Compound & Symmetry & Case & Theory & Remark & Result \\
\hline
Y-Pt-Ga compound Y4Pt4Ga & C2/m & - & GGA-PBEsol & - & bulk modulus 114 GPa \\
Mn3Hg3S4Te2 & P3m1 & in the Zn3Hg3S4Te2 lattice & optPBE-vdW & - & density of states within about 0.4 eV of the Fermi level 0.325 states/eV per atom; spin polarisation near the Fermi level -64.94 %; largest spin moment on one atom 4.304 μB \\
Ag-Cu compound Ag7Cu & I4/mmm & - & rev-vdW-DF2 & doubtful & density of states within about 0.2 eV of the Fermi level 0.241 states/eV per atom \\
calcium lanthanum rhodium oxide CaLa2RhO6 & R-3 & -2.25% biaxial strain parallel to (0001), zero out-of-plane strain & OFR2 & - & net magnetic moment 0.10 μB per atom \\
V-Rh compound VRh8 & I4/mmm & at p = 3 GPa & r2SCAN meta-GGA & - & volume 13.5 Å³ per atom \\
cobalt scandium oxide CoSc2O & R-3m & - & HSE06 hybrid DFT & - & density of states within about 0.2 eV of the Fermi level 0.474 states/eV per atom; mean Fermi velocity 4.347 10⁵ m/s \\
MgScNO & Pbcm & - & TASK & doubtful & hole mass (harmonic mean over directions) 0.513 m_e \\
Mg4IrNiIn2 & P-6m2 & - & GGA-PBEsol & - & density of states within about 0.2 eV of the Fermi level 0.541 states/eV per atom; shear modulus (Hill average) 30.51 GPa; Young's modulus (Hill average) 81.44 GPa; elastic constant C11 147.1 GPa; elastic constant C12 94.77 GPa; elastic constant C13 37.97 GPa \\
lanthanum aluminum indium oxide La4Al3InO12 & P-1 & - & r2SCANh & - & calculated smallest direct gap 5.698 eV \\
carbon dioxide & Fm-3m & - & WC & doubtful: it includes the strain energy of another functional's geometry & energy relative to the Cc structure 3105 meV/atom \\
KRuO3 & P21/c & - & r2SCAN meta-GGA & - & net magnetic moment 0.20 μB per atom \\
Nb3TeI7 & P3m1 & +0.8% uniaxial strain along [11-20] & r2SCAN+D3(BJ) & - & volume 32.3 Å³ per atom \\
MgZnSSe & Pm & -0.8% equibiaxial strain in (001) & r2SCAN meta-GGA & - & volume 22.5 Å³ per atom \\
YSb2O4Cl & P4/mmm & - & r2SCAN meta-GGA & - & lowest optical phonon at the zone centre (negative if imaginary) 69.42 cm⁻¹ \\
InGaSe2 & P4/mmm & - & HSE06 hybrid DFT & - & density of states within about 0.4 eV of the Fermi level 0.329 states/eV per atom \\
Mn6NiBi2 & P-62m & - & r2SCAN meta-GGA & doubtful & spin polarisation near the Fermi level 26.00 % \\